DFT results

Q: What does optB86b-vdW give for a (100) slab of HfZrCoSi$_2$ [I$\bar{4}$m2] (7.6 Å slab) (remark: doubtful: it includes the strain energy of another functional's geometry)?
A: The specific surface energy is 1.82 J m-2.

Task: estimate the LDA result for MoI$_3$ [Pmmn] (remark: doubtful: the run may have ended in a false, metastable or unconverged electronic or spin state).
Answer: largest local magnetic moment (spin contribution) 0.000 Bohr magnetons